Computed values

[r²SCAN+SOC] Hf1 Nb1 Zn2 (P4/mmm, tetragonal), hafnium-site scandium, 1 in 8 (remark: doubtful: it includes the strain energy of another functional's geometry): substitution energy = -0.04 eV
[DFT-PBEsol] Mo3 Ta4 (I4/mmm, tetragonal), tantalum-site hafnium (14-fold site), 1 in 20: substitution energy = 0.53 eV
[DFT-PBEsol] Al1 Cu1 Ir1 Ti1 (F-43m, cubic), iridium-site nickel, 1 in 8: substitution energy = 0.69 eV
[DFT-r2SCAN] Ga3Al4As2Sb5 (P1), Sn substituting for Al (site 3 of 4), 1 in 8 (remark: doubtful): substitution energy = 1.35 eV
[PET-OMat-S (machine-learned potential)] Cs1 Hg1 Rb1 Te1 (F-43m, cubic), tellurium-site selenium, 1 in 8: substitution energy = 0.04 eV
[DFT-r2SCAN] 1T-titanium disulfide (P-3m1, trigonal), titanium-site nickel, 1 in 9 (remark: doubtful: it includes the strain energy of another functional's geometry): substitution energy = 4.28 eV
[DFT-r2SCAN] Ge1 N2 Ti4 (Cmcm, orthorhombic), titanium-site zirconium (14-fold site), 1 in 24: substitution energy = 0.41 eV
[PET-MAD-S 1.6 (machine-learned potential)] Ag1 In1 Sr1 Zn2 (C2, monoclinic), silver-site lithium, 1 in 5: substitution energy = 0.14 eV
[DFT-r2SCAN] Ba2 H2 S1 (P-3m1, trigonal), sulfur-site arsenic, 1 in 6: substitution energy = 3.32 eV
[r²SCAN+D3(BJ)] ScGe2TaO8 (I-4m2), Cl substituting for O (site 1 of 2), 1 in 32: substitution energy = 4.43 eV
[PET-OMat-S (machine-learned potential)] Hf1 N6 Ti1 Zr4 (P4mm, tetragonal), nitrogen-site selenium (site 6 of 6), 1 in 24: substitution energy = 4.63 eV
[DFT-PBEsol] Ti4Ru5Ga (P4/mmm), Pb substituting for Ga, 1 in 4 (remark: doubtful): substitution energy = 2.23 eV
[DFT-r2SCAN] Hf1 S7 Se1 Sn3 (Cm, monoclinic), sulfur-site antimony (site 5 of 7), 1 in 14 (remark: doubtful: it includes the strain energy of another functional's geometry): substitution energy = 2.29 eV
[DFT (LDA)] B1 Cu1 S2 (I-42d, tetragonal), copper-site bismuth, 1 in 8 (remark: doubtful: it includes the strain energy of another functional's geometry): substitution energy = 5.73 eV
[DFT-r2SCAN] Mo1 Ta1 Ti1 W1 (F-43m, cubic), molybdenum-site manganese, 1 in 8: substitution energy = 0.40 eV
[LAK] Ca3Mg4Ge4 (C2/m), Sb substituting for Ge (6-fold site), 1 in 12 (remark: doubtful: it includes the strain energy of another functional's geometry): substitution energy = 0.03 eV
[mBEEF] Ir6 Ta7 (R-3m, rhombohedral), tantalum-site tungsten (15-fold site), 1 in 28 (remark: doubtful: it includes the strain energy of another functional's geometry): substitution energy = 0.93 eV
[DFT-r2SCAN] Mo1 Se1 Te1 (Imm2, orthorhombic), selenium-site bismuth (site 2 of 2), 1 in 8 (remark: doubtful: it includes the strain energy of another functional's geometry): substitution energy = 2.16 eV
[DFT-r2SCAN] In2Al6AsSb7 (P3m1), Ge substituting for In (next to 3 As and 1 Sb), 1 in 6: substitution energy = 1.56 eV
[DFT-r2SCAN] Cu3Au-type TiPt3, platinum-site beryllium, 1 in 24: substitution energy = 1.05 eV
[DFT (LDA)] Ge5 Si2 Sn5 (Pm, monoclinic), germanium-site bismuth (next to 1 Ge and 3 Sn), 1 in 10 (remark: doubtful: it includes the strain energy of another functional's geometry): substitution energy = 0.76 eV
[r²SCAN+SOC] Al9 Nb1 Ta1 W1 (Fmm2, orthorhombic), aluminum-site silicon (next to 8 Al, 2 Nb, 1 Ta and 1 W), 1 in 27: substitution energy = 0.76 eV
[r²SCAN+D3(BJ)] Ag2HgSiS2Se2 (C2), Sb substituting for Se, 1 in 8 (remark: doubtful: it includes the strain energy of another functional's geometry): substitution energy = 1.47 eV
[DFT-r2SCAN] Mg2 Pd3 Sc3 (P63/mcm, hexagonal), scandium-site lutetium, 1 in 12: substitution energy = -0.08 eV
[HSE06+D3(BJ)] WSnS4 (P-3m1), P substituting for S (site 3 of 4), 1 in 24 (remark: doubtful: it includes the strain energy of another functional's geometry): substitution energy = 1.82 eV
[DFT-r2SCAN] Co2 Eu1 P2 (I4/mmm, tetragonal), cobalt-site ruthenium, 1 in 10 (remark: doubtful: it relaxed to a cell whose proportions differ from the given one's by over 8%): substitution energy = -0.16 eV
[DFT-HSE06] Sc5 Si1 Te5 (P-1, triclinic), tellurium-site selenium (site 3 of 3), 1 in 15 (remark: doubtful: it includes the strain energy of another functional's geometry): substitution energy = -0.71 eV
[PET-OMat-S (machine-learned potential)] B2 Hf2 Mn1 (P4/mbm, tetragonal), manganese-site copper, 1 in 6: substitution energy = 0.45 eV
[AM05] Bi1 In1 Mg14 (P-6m2, hexagonal), magnesium-site silver (next to 1 Bi, 1 In and 10 Mg), 1 in 42 (remark: doubtful: it includes the strain energy of another functional's geometry): substitution energy = -0.19 eV
[optPBE-vdW] zinc-blende ZnO, zinc-site cadmium, 1 in 16: substitution energy = 1.08 eV
[DFT-r2SCAN] Ga2 In1 N4 Sc1 (C2/m, monoclinic), gallium-site silicon, 1 in 8: substitution energy = 0.76 eV
[DFT-PBEsol] Bi2 Ni3 Se2 (C2/m, monoclinic), nickel-site platinum (site 1 of 3), 1 in 12: substitution energy = -0.05 eV